Computed values

| Crystal | Symmetry | Theory | Result |
|---|---|---|---|
| Rb<sub>2</sub>HfS<sub>3</sub> | Pnma | r2SCAN+rVV10 | net magnetic moment 0.0 μB/atom |
| (112) CaLa<sub>2</sub>Sb<sub>2</sub> surface | I4/mmm | r2SCAN+rVV10 | surface energy 0.7 J/m2 |
| Cd<sub>2</sub>BeTe<sub>3</sub> | Cc | perturbation theory (r2SCAN) | electronic permittivity, as AMSET was given it 7.4 |
| SmAl3(BO3)4 | R32 | PBEsol | energy to lift an f electron into the empty bands, in the Hubbard-I limit 7.8 eV |